* BeCd3Se4 [I-42m]: r2SCAN+rVV10 volume 25.0 Å³/atom
* Ca4S3 [R-3m]: optB86b-vdW volume 25.4 Å³/atom